WReS2Se2 (P-6m2) by rev-vdW-DF2 → density of electronic states g(E) within roughly 0.2 eV on either side of the Fermi level 0.365 states/eV per atom
Nb2GeSn (P-6m2) by r2SCAN meta-GGA → V/N 26.0 A^3/atom
GeIn3SbSe7 (P3m1), (0001) in-plane biaxial strain of -2.25%, no out-of-plane cell relaxation by optB88-vdW → calculated energy gap 0.00 eV
WMoSeTe3 (P3m1) by rev-vdW-DF2 (remark: doubtful) → m_h* (harmonic average over directions) 1.514 m_e
GeSiS2Se2 (C2), +1% [001] uniaxial strain by DFT-LDA → longest Ge–X distance (X = first-shell neighbor) 2.356 Å, average transverse strain -0.190 %
HfZrTa2O8 (Pm) by DFT (PBEsol) → ρ_calc 9.646 g/cm^3, average nearest-neighbor distance ⟨d_NN⟩ 2.063 Å, a 5.368 Å, lattice constant b 3.276 Å, lattice parameter c 7.795 Å, conventional unit-cell parameter β 107.5 degrees
Pb2ZrTiO6 (Pmm2) by LDA+U (remark: without LO-TO splitting) → highest-frequency Γ mode without LO–TO splitting 742 cm-1
Ba2ZrTiO6 (Pmm2) by DFT (PBE) → a 4.148 Å, lattice constant b 8.197 Å, lattice parameter c 4.229 Å, ρ_calc 5.888 g/cm^3, average nearest-neighbor distance ⟨d_NN⟩ 2.158 Å